DFT results

When tetragonal CaRhAl4Si2 (calcium rhodium aluminum silicide) (#123) is calculated with PBEsol+DMFT, the max. long-lived d moment (PM state) is 0.022 μ_B, the max. d-shell μ_inst is 1.063 μ_B and the mass enhancement m*/m is 1.005.

When tetragonal CaIrRuSn2 intermetallic (#119) is calculated with PBEsol+DMFT, the max. long-lived d moment (PM state) is 0.101 μ_B, the max. d-shell μ_inst is 1.438 μ_B and the mass enhancement m*/m is 1.097.

We ran PBEsol+DMFT on tetragonal HfTiSi2S8 (#119) and found that its max. long-lived d moment (PM state) is 0.000 μ_B and its max. d-shell μ_inst is 1.474 μ_B.

We ran PBEsol+DMFT on Co4Ti3Fe (Im-3m) (on the lattice of Co4Mn3Fe) and found that its max. long-lived d moment (PM state) is 2.081 μ_B and its max. d-shell μ_inst is 2.446 μ_B.

When BaNiGe (P4/nmm) is calculated with PBEsol+DMFT, the max. long-lived d moment (PM state) is 0.079 μ_B, the max. d-shell μ_inst is 0.995 μ_B and the mass enhancement m*/m is 1.147.

When monoclinic ordered TiSi0.75Ge0.25 (#12) is calculated with PBEsol+DMFT, the max. long-lived d moment (PM state) is 0.126 μ_B, the max. d-shell μ_inst is 1.615 μ_B and the mass enhancement m*/m is 1.143.

When Ni3Pd (I4/mmm) is calculated with PBEsol+DMFT, the max. long-lived d moment (PM state) is 0.474 μ_B, the max. d-shell μ_inst is 1.046 μ_B and the mass enhancement m*/m is 2.701.

When tetragonal Sc4TiC4 (scandium titanium carbide) (#87) is calculated with PBEsol+DMFT, the max. long-lived d moment (PM state) is 0.209 μ_B, the max. d-shell μ_inst is 1.456 μ_B and the mass enhancement m*/m is 1.085.

When cubic NbIrCo4 intermetallic (#216) is calculated with PBEsol+DMFT, the max. long-lived d moment (PM state) is 0.612 μ_B, the max. d-shell μ_inst is 1.740 μ_B and the mass enhancement m*/m is 1.819.

When orthorhombic MnAlF5 (manganese aluminum fluoride) (#71) (+1.6% (100) biaxial strain) is calculated with PBEsol+DMFT, the max. long-lived d moment (PM state) is 4.931 μ_B and the max. d-shell μ_inst is 4.938 μ_B.

When orthorhombic FeF4 (iron fluoride) (#65) is calculated with PBEsol+DMFT (remark: not the ground state), the max. long-lived d moment (PM state) is 3.922 μ_B and the max. d-shell μ_inst is 4.017 μ_B.

We ran PBEsol+DMFT on rhombohedral Fe5W3 intermetallic (#155) and found that its max. long-lived d moment (PM state) is 0.912 μ_B, its max. d-shell μ_inst is 2.002 μ_B and its mass enhancement m*/m is 1.985.

We ran PBEsol+DMFT on tetragonal AgCu2AlS4 (silver copper aluminum sulfide) (#121) and found that its max. long-lived d moment (PM state) is 0.030 μ_B, its max. d-shell μ_inst is 0.451 μ_B and its mass enhancement m*/m is 1.014.

When cubic SrPdF6 (strontium palladium fluoride) (#225) is calculated with PBEsol+DMFT, the max. long-lived d moment (PM state) is 0.000 μ_B and the max. d-shell μ_inst is 0.995 μ_B.

We ran PBEsol+DMFT on monoclinic NiAs2 (nickel arsenide) (#15) and found that its max. long-lived d moment (PM state) is 0.033 μ_B and its max. d-shell μ_inst is 0.955 μ_B.

We ran PBEsol+DMFT on orthorhombic CoB (cobalt boride) (#63) and found that its max. long-lived d moment (PM state) is 0.103 μ_B, its max. d-shell μ_inst is 1.410 μ_B and its mass enhancement m*/m is 1.312.

We ran PBEsol+DMFT on RhPt (Pm-3m) and found that its max. long-lived d moment (PM state) is 0.205 μ_B, its max. d-shell μ_inst is 1.286 μ_B and its mass enhancement m*/m is 1.205.

When hexagonal Ti3MgN2 (titanium magnesium nitride) (#194) is calculated with PBEsol+DMFT, the max. long-lived d moment (PM state) is 0.136 μ_B, the max. d-shell μ_inst is 1.553 μ_B and the mass enhancement m*/m is 1.198.

When infinite-layer SrCuO2 (+1.5% uniaxial strain parallel to [100]) is calculated with PBEsol+DMFT, the max. long-lived d moment (PM state) is 0.147 μ_B, the max. d-shell μ_inst is 0.742 μ_B and the mass enhancement m*/m is 1.530.

When tetragonal YCoIn5 intermetallic (#123) is calculated with PBEsol+DMFT, the max. long-lived d moment (PM state) is 0.121 μ_B, the max. d-shell μ_inst is 1.383 μ_B and the mass enhancement m*/m is 1.172.

We ran PBEsol+DMFT on Fe2CoPtNi2 (P4mm) (-1.6% biaxial strain in the (110) plane) and found that its max. long-lived d moment (PM state) is 2.442 μ_B and its max. d-shell μ_inst is 2.711 μ_B.

We ran PBEsol+DMFT on trigonal W2MoGeC4 (#156) (with the lattice vectors of W2MoSiC4) and found that its max. long-lived d moment (PM state) is 0.190 μ_B, its max. d-shell μ_inst is 1.751 μ_B and its mass enhancement m*/m is 1.059.

We ran PBEsol+DMFT on Ca2Co3Au (R-3m) (+1% biaxial strain in the (10-10) plane) and found that its max. long-lived d moment (PM state) is 0.996 μ_B, its max. d-shell μ_inst is 1.608 μ_B and its mass enhancement m*/m is 3.554.

We ran PBEsol+DMFT on LiNbO3-type MgTiO3 (#161) and found that its max. long-lived d moment (PM state) is 0.036 μ_B and its max. d-shell μ_inst is 1.169 μ_B.

We ran PBEsol+DMFT on tetragonal YTiCu intermetallic (#129) and found that its max. long-lived d moment (PM state) is 0.307 μ_B, its max. d-shell μ_inst is 1.703 μ_B and its mass enhancement m*/m is 1.244.

When ScHfMo4 (F-43m) is calculated with PBEsol+DMFT, the max. long-lived d moment (PM state) is 0.076 μ_B, the max. d-shell μ_inst is 1.773 μ_B and the mass enhancement m*/m is 1.065.

When orthorhombic LaRuNi intermetallic (#74) is calculated with PBEsol+DMFT, the max. long-lived d moment (PM state) is 0.117 μ_B, the max. d-shell μ_inst is 1.536 μ_B and the mass enhancement m*/m is 1.350.

We ran PBEsol+DMFT on tetragonal HfNi2Si2 (hafnium nickel silicide) (#139) and found that its max. long-lived d moment (PM state) is 0.037 μ_B, its max. d-shell μ_inst is 0.962 μ_B and its mass enhancement m*/m is 1.133.

When cubic VW intermetallic (#227) (-0.75% (111) biaxial strain) is calculated with PBEsol+DMFT, the max. long-lived d moment (PM state) is 0.194 μ_B, the max. d-shell μ_inst is 1.848 μ_B and the mass enhancement m*/m is 1.197.

When trigonal ReFePd intermetallic (#156) (with the lattice vectors of ReFeNi) is calculated with PBEsol+DMFT, the max. long-lived d moment (PM state) is 0.574 μ_B, the max. d-shell μ_inst is 1.928 μ_B and the mass enhancement m*/m is 1.512.

We ran PBEsol+DMFT on tetragonal MoNi3Zn2 intermetallic (#123) and found that its max. long-lived d moment (PM state) is 0.080 μ_B, its max. d-shell μ_inst is 1.770 μ_B and its mass enhancement m*/m is 1.275.

We ran PBEsol+DMFT on MnTa2O6 (C2/m) and found that its max. long-lived d moment (PM state) is 4.851 μ_B and its max. d-shell μ_inst is 4.867 μ_B.